DFT results

Ca$_2$PdCuP$_2$ (P-6m2, no. 187)
functional: vdW-DF-cx
density of states within about 0.2 eV of the Fermi energy: 0.276 states/eV per atom

Sc3Ni2Ga (P4/mmm)
functional: WC
density of states within about 0.2 eV of the Fermi energy: 0.669 states/eV per atom

TiV$_2$Ir (P4$_2$/mmc, no. 131)
functional: r²SCAN
density of states within about 0.2 eV of the Fermi energy: 0.794 states/eV per atom

HfSnS$_2$Se$_2$ (Cm, no. 8), -1.5% uniaxial strain along [001]
functional: rVV10
density of states within about 0.2 eV of the Fermi energy: 0.237 states/eV per atom
E$_{strained}$ − E$_{unstrained}$: 1.136 meV atom⁻¹
uniaxial normal stress (compression negative): -1.002 GPa

In2Se (P-3m1), -1% biaxial strain in the (11-20) plane
functional: optB86b-vdW
density of states within about 0.2 eV of the Fermi energy: 0.300 states/eV per atom
average v$_F$: 8.253 10⁵ m/s
E$_{strained}$ − E$_{unstrained}$: 1.169 meV atom⁻¹
average in-plane normal stress (+ tensile, − compressive): -0.643 GPa

PtTe$_5$ (Cmmm, no. 65), at 1.5 GPa
functional: r²SCAN+rVV10
density of states within about 0.2 eV of the Fermi energy: 0.307 states/eV per atom

Ta$_4$GeSiN$_2$ (P-6m2, no. 187)
functional: HISS+SOC
density of states within about 0.2 eV of the Fermi energy: 0.342 states/eV per atom

MgScAu2 (P63/mmc)
functional: r²SCAN+SOC
density of states within about 0.2 eV of the Fermi energy: 0.598 states/eV per atom

L12 HfIr$_3$, +1.5% shear strain between [001] and [110]
functional: LDA
density of states within about 0.2 eV of the Fermi energy: 0.716 states/eV per atom
average v$_F$: 4.964 10⁵ m/s

TaCu$_2$Al$_3$ (P4mm, no. 99)
functional: HSE06
density of states within about 0.2 eV of the Fermi energy: 0.416 states/eV per atom

La$_5$LuIn$_2$N$_2$ (I4/mmm, no. 139)
functional: WC
density of states within about 0.2 eV of the Fermi energy: 0.541 states/eV per atom

PtNO$_2$F$_6$ (Cmmm, no. 65), at 2 GPa
functional: rVV10
density of states within about 0.2 eV of the Fermi energy: 0.645 states/eV per atom
spin polarization around the Fermi energy: -74.80 %
max. atomic spin moment m$_s$: 0.399 μ_B

V4Mo (R-3m)
functional: HSE06
density of states within about 0.2 eV of the Fermi energy: 1.004 states/eV per atom

NbWC (P3m1, no. 156)
functional: HSE06
density of states within about 0.2 eV of the Fermi energy: 0.303 states/eV per atom
average v$_F$: 7.446 10⁵ m/s

Sn$_7$Si (I-42m, no. 121)
functional: PBEsol
density of states within about 0.2 eV of the Fermi energy: 0.502 states/eV per atom

Nb$_2$Pd$_3$ (Immm, no. 71), +3% uniaxial strain along [010], other dimensions held
functional: PBEsol
density of states within about 0.2 eV of the Fermi energy: 0.734 states/eV per atom
E$_{strained}$ − E$_{unstrained}$: 13.15 meV atom⁻¹
uniaxial normal stress (compression negative): 8.742 GPa

V$_2$Co$_3$ (I4/mmm, no. 139), at 8 GPa
functional: r²SCAN+rVV10
density of states within about 0.2 eV of the Fermi energy: 0.783 states/eV per atom
spin polarization around the Fermi energy: -11.74 %
max. atomic spin moment m$_s$: 1.592 μ_B

BaSrZn$_2$ (P4/mmm, no. 123)
functional: LDA
density of states within about 0.2 eV of the Fermi energy: 0.482 states/eV per atom
average v$_F$: 6.383 10⁵ m/s

Ta$_5$Hg (P4/mmm, no. 123), on the lattice of Zr5Hg
functional: LDA
density of states within about 0.2 eV of the Fermi energy: 1.187 states/eV per atom

Ga$_4$NP$_2$As (R3m, no. 160), at 6 GPa
functional: LDA
density of states within about 0.2 eV of the Fermi energy: 0.057 states/eV per atom

TaWSe$_3$S (Pm, no. 6), +1.5% biaxial strain in the (001) plane, other dimensions held
functional: LDA
density of states within about 0.2 eV of the Fermi energy: 0.496 states/eV per atom

MoMn$_2$Al (Fm-3m, no. 225), -1.5% biaxial strain in the (001) plane
functional: r²SCAN
remark: doubtful
density of states within about 0.2 eV of the Fermi energy: 0.427 states/eV per atom
average v$_F$: 3.483 10⁵ m/s
spin polarization around the Fermi energy: -9.35 %
max. atomic spin moment m$_s$: 3.428 μ_B
E$_{strained}$ − E$_{unstrained}$: 3.048 meV atom⁻¹
average in-plane normal stress (+ tensile, − compressive): -2.124 GPa

SrMgAu$_2$ (P4/mmm, no. 123)
functional: HSE06
density of states within about 0.2 eV of the Fermi energy: 0.384 states/eV per atom

Y2ZnC (P63/mmc)
functional: BEEF-vdW
density of states within about 0.2 eV of the Fermi energy: 1.075 states/eV per atom